r2SCAN run on SrLa₄Pt₄, (100) film, about 10 Å thick (on the ordered crystal's own axes), with Sc for the outermost La finished: work function = 3.2 eV
HSE03 run on (112̄0)-oriented Ni₂CuAl₂ surface in R3m, 9.3 Å film (remark: doubtful: it includes the strain energy of another functional's geometry) finished: surface energy = 1.6 J/m²
r2SCAN run on SnHf2MoS8 in C2/m, neutral Sn-on-Hf antisite, 24-atom cell finished: density of states within about 0.4 eV of the Fermi level = 0.355 states/eV per atom
PBEsol run on Pd₃AgCuAu₃In₄ in P3m1 finished: energy of formation = -0.2 eV per atom